{"compound": "MgMn(CO3)2", "space_group": "R-3", "method": "r2SCAN+U", "calculated density [g cm⁻³]": 3.38, "ΔE vs. competing phases [meV per atom]": -1}
{"compound": "monoclinic W3Gd2O12", "method": "DFT (r2SCAN)", "calculated density [g cm⁻³]": 7.45, "ΔE vs. competing phases [meV per atom]": -14, "energy of cohesion [eV/atom]": 6.72, "measured": "density = 7.47 g/cm³"}
{"compound": "Tm4S3", "space_group": "Cmmm, No. 65", "method": "DFT (r2SCAN)", "calculated density [g cm⁻³]": 8.39, "ΔE vs. competing phases [meV per atom]": 13, "DOS(E_F) [per eV per atom]": 0.43}
{"compound": "Pd2AsTe", "space_group": "P2_1/c, No. 14", "method": "DFT (r2SCAN)", "calculated density [g cm⁻³]": 8.76, "ΔE vs. competing phases [meV per atom]": 46, "energy of cohesion [eV/atom]": 3.66, "DOS(E_F) [per eV per atom]": 0.48}
{"compound": "ordered Sc2Se0.5S2.5", "space_group": "C2/m, No. 12", "method": "DFT (r2SCAN)", "calculated density [g cm⁻³]": 3.14, "ΔE vs. competing phases [meV per atom]": 95, "energy of cohesion [eV/atom]": 5.41}
{"compound": "TiV2C", "space_group": "P4/nmm", "method": "DFT (r2SCAN)", "calculated density [g cm⁻³]": 5.49, "ΔE vs. competing phases [meV per atom]": 29, "energy of cohesion [eV/atom]": 5.90, "DOS(E_F) [per eV per atom]": 0.67}
{"compound": "WC-type NbN", "method": "DFT (r2SCAN)", "calculated density [g cm⁻³]": 8.17, "ΔE vs. competing phases [meV per atom]": 7, "energy of cohesion [eV/atom]": 6.93, "DOS(E_F) [per eV per atom]": 0.08, "measured": "NbN (NaCl type, Fm-3m): cohesive energy = 7.405 eV per atom; NbN (phase not stated): density = 8470 kg/m³"}
{"compound": "V3ErBa2O11", "space_group": "P2_1/c, No. 14", "method": "r2SCAN+U", "calculated density [g cm⁻³]": 5.03, "ΔE vs. competing phases [meV per atom]": 11}
{"compound": "In3MgSc4", "space_group": "I4/mmm, No. 139", "method": "DFT (r2SCAN)", "calculated density [g cm⁻³]": 5.09, "ΔE vs. competing phases [meV per atom]": 16, "energy of cohesion [eV/atom]": 3.58, "DOS(E_F) [per eV per atom]": 0.54}
{"compound": "cubic SrZrO3", "space_group": "Pm-3m", "method": "DFT (r2SCAN)", "calculated density [g cm⁻³]": 5.28, "ΔE vs. competing phases [meV per atom]": 51, "energy of cohesion [eV/atom]": 6.74, "measured": "density = 5.48 g/cm³ (cubic perovskite, pycnometry)"}
{"compound": "Hf2NbAl", "space_group": "Cmcm", "method": "OFR2", "calculated density [g cm⁻³]": 10.42, "DOS(E_F) [per eV per atom]": 0.72}
{"compound": "Bi2AsTe", "space_group": "R-3m, No. 166", "method": "r2SCAN+rVV10", "calculated density [g cm⁻³]": 8.67, "ΔE vs. competing phases [meV per atom]": 95, "energy of cohesion [eV/atom]": 2.69, "DOS(E_F) [per eV per atom]": 0.54}
{"compound": "ilmenite-type SnMnO3", "method": "DFT (r2SCAN)", "calculated density [g cm⁻³]": 6.12, "ΔE vs. competing phases [meV per atom]": 33, "energy of cohesion [eV/atom]": 4.88}
{"compound": "Ba3NiTa2O9", "space_group": "P-3m1", "method": "r2SCAN+U", "calculated density [g cm⁻³]": 7.95, "ΔE vs. competing phases [meV per atom]": -55, "measured": "density = 8.017 g/cm³ (1:2 ordered hexagonal perovskite, theoretical density from lattice parameters)"}
{"compound": "Ti3C2 MXene", "space_group": "P6_3/mmc, No. 194", "method": "DFT (r2SCAN)", "calculated density [g cm⁻³]": 4.53, "ΔE vs. competing phases [meV per atom]": 89, "energy of cohesion [eV/atom]": 6.67, "DOS(E_F) [per eV per atom]": 0.27}
{"compound": "InMg2CuS4", "space_group": "Pmn2_1, No. 31", "method": "DFT (r2SCAN)", "calculated density [g cm⁻³]": 3.35, "ΔE vs. competing phases [meV per atom]": 28, "energy of cohesion [eV/atom]": 3.82}
{"compound": "KSbP2Se6", "space_group": "P21", "method": "r2SCAN+rVV10", "calculated density [g cm⁻³]": 4.21, "ΔE vs. competing phases [meV per atom]": -26, "energy of cohesion [eV/atom]": 3.15}
{"compound": "Ge5Te6", "space_group": "R-3m, No. 166", "method": "r2SCAN+rVV10", "calculated density [g cm⁻³]": 6.31, "ΔE vs. competing phases [meV per atom]": 24, "energy of cohesion [eV/atom]": 3.25, "DOS(E_F) [per eV per atom]": 0.50}
{"compound": "YPO4", "space_group": "P21/c", "method": "r2SCAN+rVV10", "calculated density [g cm⁻³]": 4.53, "ΔE vs. competing phases [meV per atom]": 30, "energy of cohesion [eV/atom]": 6.52, "measured": "YPO4 (xenotime (zircon type), I41/amd): density = 4.307 g/cm³ (299 K, X-ray density, X-ray diffraction)"}
{"compound": "Mg2PbN", "space_group": "P-3m1", "method": "DFT (r2SCAN)", "calculated density [g cm⁻³]": 6.28, "ΔE vs. competing phases [meV per atom]": 182, "energy of cohesion [eV/atom]": 3.18, "DOS(E_F) [per eV per atom]": 0.29}
{"compound": "ordered Mg0.25Zn0.75Se", "space_group": "I-42m, No. 121", "method": "r2SCAN+rVV10", "calculated density [g cm⁻³]": 4.78, "ΔE vs. competing phases [meV per atom]": 17, "energy of cohesion [eV/atom]": 3.18}
{"compound": "Hg2MgSe3", "space_group": "Imm2, No. 44", "method": "r2SCAN+rVV10", "calculated density [g cm⁻³]": 6.56, "ΔE vs. competing phases [meV per atom]": 36, "energy of cohesion [eV/atom]": 2.52}
{"compound": "Ir2Ho2Si", "space_group": "C2/c, No. 15", "method": "DFT (r2SCAN)", "calculated density [g cm⁻³]": 12.73, "ΔE vs. competing phases [meV per atom]": 30, "DOS(E_F) [per eV per atom]": 0.63}
{"compound": "Zr5Ge3", "space_group": "P6_3/mcm, No. 193", "method": "DFT (r2SCAN)", "calculated density [g cm⁻³]": 7.05, "ΔE vs. competing phases [meV per atom]": -13, "energy of cohesion [eV/atom]": 5.89, "DOS(E_F) [per eV per atom]": 0.42, "measured": "density = 7.29 g/cm³ (Mn5Si3 type, x-ray density)"}
{"compound": "V10Ga6C", "space_group": "P-31m", "method": "DFT (r2SCAN)", "calculated density [g cm⁻³]": 6.91, "ΔE vs. competing phases [meV per atom]": 7, "energy of cohesion [eV/atom]": 4.55, "DOS(E_F) [per eV per atom]": 0.63}
{"compound": "Sc5As2", "space_group": "C2/c, No. 15", "method": "DFT (r2SCAN)", "calculated density [g cm⁻³]": 4.15, "ΔE vs. competing phases [meV per atom]": 37, "energy of cohesion [eV/atom]": 4.60, "DOS(E_F) [per eV per atom]": 0.80}
{"compound": "Ba2Si5N8", "space_group": "Pmn2_1, No. 31", "method": "DFT (r2SCAN)", "calculated density [g cm⁻³]": 4.63, "ΔE vs. competing phases [meV per atom]": -18, "energy of cohesion [eV/atom]": 5.75}
{"compound": "In2MgCu2S5", "space_group": "C222_1, No. 20", "method": "DFT (r2SCAN)", "calculated density [g cm⁻³]": 4.18, "ΔE vs. competing phases [meV per atom]": 12, "energy of cohesion [eV/atom]": 3.74}
{"compound": "Ga2SrP2", "space_group": "R-3m, No. 166", "method": "r2SCAN+rVV10", "calculated density [g cm⁻³]": 4.34, "ΔE vs. competing phases [meV per atom]": 13, "energy of cohesion [eV/atom]": 3.81}
{"compound": "BiSr3N", "space_group": "Pm-3m, No. 221", "method": "r2SCAN+rVV10", "calculated density [g cm⁻³]": 5.74, "ΔE vs. competing phases [meV per atom]": -173, "energy of cohesion [eV/atom]": 3.75}
{"compound": "PdNa2Se2", "space_group": "Cmc2_1, No. 36", "method": "DFT (r2SCAN)", "calculated density [g cm⁻³]": 4.58, "ΔE vs. competing phases [meV per atom]": -38, "energy of cohesion [eV/atom]": 3.21}
{"compound": "Tl3Sr7N2", "space_group": "Cmmm, No. 65", "method": "DFT (r2SCAN)", "calculated density [g cm⁻³]": 5.81, "ΔE vs. competing phases [meV per atom]": 9, "energy of cohesion [eV/atom]": 2.97, "DOS(E_F) [per eV per atom]": 0.46}